First-principles data

RPBE ΔSCF on r2SCAN+rVV10 geometries gives a Br atom (bonded to Zr, and to Cu of the surface; one of 2 alike) of intact adsorbed ZrBr4 on pristine Cu(111) (coverage 1.14 per nm²) (remark: not checked against measurements) a core-level Br 3d5/2 binding-energy shift (relative to Br bonded to Zr in gaseous ZrBr4, after adding the adsorbate-free surface's work function) of -2.38 eV.